First-principles data

RPBE run on atomic Cl adsorbed on bare W(110), coverage 0.88 per nm² finished: shortest bond from adsorbate Cl to surface W = 2.51 Å